r2SCAN run on CaMgSi2Al (I-4m2, tetragonal), keeping the CaMgGa2Al lattice finished: mean distance to the closest neighbouring atom = 2.723 angstrom, mean bond length between the Si site and its 5 nearest neighbours = 2.636 angstrom
PBEsol run on KCoO2 (P4/nmm, tetragonal), (001)-plane biaxial strain: +2% (remark: not the ground state; doubtful: two programs disagree under PBEsol; without LO-TO splitting) finished: top zone-centre optical mode = 756 cm-1
MS-B86bl run on Cd2Zn5Te7 (R3m, rhombohedral) (remark: doubtful: it includes the strain energy of another functional's geometry) finished: formation energy from the elements = -0.42 eV per atom
HSE06 run on Zr2GaS4 (P2/m) finished: formation energy from the elements = -1.43 eV per atom
r2SCAN run on ordered SrS0.8Se0.2 (C2/m, monoclinic) finished: total (electronic + ionic) dielectric constant = 10.6
PBEsol run on La2PtNiZn4 (Amm2, orthorhombic) (remark: without LO-TO splitting) finished: top zone-centre optical mode = 188 cm-1
PET-OMat-S (machine-learned potential) run on ordered BeSe0.4Te0.6 (I-4m2, tetragonal) finished: formation energy from the elements = -0.52 eV per atom
GW (G₀W₀@HSE06) run on Mg6ZrO8 (Fm-3m, cubic) finished: calculated band-gap energy = 7.42 eV